Q: What does GFN1-xTB (tight binding) give for AlGa₃N₄ (P3m1, No. 156) (remark: without LO-TO splitting)?
A: The top optical phonon is 522 cm-1.

Q: What does PET-OMAD-S (machine-learned potential) give for AgMg4As3 (P-6m2) (remark: without LO-TO splitting)?
A: The top optical phonon is 321 cm-1.

Q: What does SevenNet-0+D3(BJ) (machine-learned potential) give for In4TeSeS2 (R3m) (remark: without LO-TO splitting)?
A: The top optical phonon is 257 cm-1.

Q: What does PET-OMat-S (machine-learned potential) give for MgIn (P4/mmm) (-1% biaxial strain in the (110) plane) (remark: doubtful: it relaxed to a cell whose proportions differ from the given one's by over 8%; without LO-TO splitting)?
A: The top optical phonon is 191 cm-1.

Q: What does PBEsol give for Ge₃Si₃N₈ (P-6, No. 174) (remark: without LO-TO splitting)?
A: The top optical phonon is 977 cm-1.

Q: What does MACE-MPA-0 (machine-learned potential) give for Sr2TiSnO6 (I4/m) (-1.6% uniaxial strain along [100]) (remark: without LO-TO splitting)?
A: The top optical phonon is 750 cm-1.

Q: What does PBE give for In₃Sn (Cmmm, No. 65) (+1.5% (010) biaxial strain, out-of-plane dimension fixed) (remark: without LO-TO splitting)?
A: The top optical phonon is 99 cm-1.

Q: What does PBE give for B₂NP (R3m, No. 160) (+1% (0001) biaxial strain) (remark: without LO-TO splitting)?
A: The top optical phonon is 968 cm-1.

Q: What does SevenNet-0 (machine-learned potential) give for NaLaZr₂O₆ (Imm2, No. 44) (+3.6% (001) biaxial strain, out-of-plane dimension fixed) (remark: without LO-TO splitting)?
A: The top optical phonon is 687 cm-1.

Task: estimate the Stillinger-Weber (force field) result for HgZnSSe (R3m, No. 160) (remark: without LO-TO splitting).
Answer: top optical phonon 425 cm-1

Q: What does MACE-MPA-0 (machine-learned potential) give for ZrSiN₂O (Cc, No. 9) (remark: without LO-TO splitting)?
A: The top optical phonon is 833 cm-1.

Task: estimate the vdW-DF-cx result for CdZnSe₂ (R3m, No. 160) (-1% (0001) biaxial strain) (remark: without LO-TO splitting).
Answer: top optical phonon 227 cm-1